Computed values

With r2SCAN, we obtain for LaPdGa6 in P4/mmm, tetragonal a density of 7.25 g/cm³, an energy above competing phases of -18 meV/atom, a cohesive energy of 3.71 eV/atom and a states at Fermi level of 0.30 per eV per atom.

Calculations on trifluoromethyl iodide in Cmce, orthorhombic with r2SCAN+rVV10 yield a density of 3.33 g/cm³, an energy above competing phases of 191 meV/atom and a cohesive energy of 3.70 eV/atom.

With r2SCANh, we obtain for CaGaP in Pnma a density of 3.59 g/cm³ and an energy above competing phases of 16 meV/atom.

Calculations on SrLuCuSe3 in Cmcm, orthorhombic with r2SCAN yield a density of 6.54 g/cm³, an energy above competing phases of -31 meV/atom and a cohesive energy of 4.68 eV/atom.

Calculations on Ni2PtSi in P4/mbm with r2SCAN yield a density of 11.83 g/cm³, an energy above competing phases of 29 meV/atom, a cohesive energy of 5.39 eV/atom and a states at Fermi level of 0.29 per eV per atom.

Calculations on Y6Bi17VO36 in P1, triclinic (ISPIN = 1) with r2SCAN yield a density of 7.79 g/cm³ and a cohesive energy of 4.75 eV/atom.

With r2SCAN, we obtain for CsHgHF6 in Cm a density of 5.05 g/cm³, an energy above competing phases of -16 meV/atom and a cohesive energy of 2.68 eV/atom.

With r2SCAN, we obtain for 2H-tungsten disulphide (ISPIN = 1) a density of 7.19 g/cm³ and a cohesive energy of 5.53 eV/atom. When WS2 (C7, P63/mmc) is measured, the density is 7.5 g/cm³. When WS2 (P63/mmc) is measured, the cohesive energy is 5.71 eV per atom (heats of formation).

Calculations on UNiB4 in I4/mmm, tetragonal with r2SCAN yield a density of 9.44 g/cm³, an energy above competing phases of -24 meV/atom, a cohesive energy of 6.34 eV/atom and a states at Fermi level of 0.49 per eV per atom.

Calculations on Mg2Rh3Si in P6_3/mmc, hexagonal with r2SCAN yield a density of 7.05 g/cm³, an energy above competing phases of 153 meV/atom, a cohesive energy of 4.68 eV/atom and a states at Fermi level of 0.56 per eV per atom.

With r2SCAN, we obtain for TiRhZn in P-3m1, trigonal a density of 8.43 g/cm³, an energy above competing phases of 80 meV/atom, a cohesive energy of 4.45 eV/atom and a states at Fermi level of 0.39 per eV per atom.

Calculations on Zr2InN MAX phase with PBEsol yield a density of 7.58 g/cm³, an energy above competing phases of -32 meV/atom and a states at Fermi level of 0.40 per eV per atom. In experiments on it, the density is 7.53 g/cm³ (hexagonal, X-ray density).

Calculations on Tl2SnAs2Se6 in P-3, trigonal with vdW-DF3-opt2 yield a density of 6.09 g/cm³ and an energy above competing phases of 9 meV/atom.

With r2SCAN+rVV10, we obtain for Cs8Cu16PtV7Se32 in P1, triclinic a density of 5.18 g/cm³, an energy above competing phases of 35 meV/atom and a cohesive energy of 3.90 eV/atom.

Calculations on ZnAl10O16 in Cm, monoclinic with r2SCAN yield a density of 3.91 g/cm³, an energy above competing phases of 70 meV/atom and a cohesive energy of 6.20 eV/atom.

With r2SCAN, we obtain for Na2BrCl in R-3m, rhombohedral a density of 2.78 g/cm³, an energy above competing phases of 6 meV/atom and a cohesive energy of 3.14 eV/atom.